mBEEF run on ordered Zr0.75Hf0.25N (space group Pmm2) finished: density of states within about 0.2 eV of the Fermi level = 0.260 states/eV per atom
AM05 run on Y2AgGa (space group P4/mmm) finished: theoretical band gap = 0.00 eV
AM05 run on wurtzite BeS (space group P63mc), +1% biaxial strain in the (0001) plane finished: volume = 14.5 Å³/atom
HSE06 hybrid DFT run on SiTiZn2 (space group P4/mmm) finished: elastic constant C13 = 66.38 GPa, elastic constant C33 = 217.5 GPa, elastic constant C44 = 84.80 GPa, Poisson's ratio (Hill average) = 0.230, longitudinal speed of sound in a polycrystal = 6.203 km/s, transverse speed of sound in a polycrystal = 3.674 km/s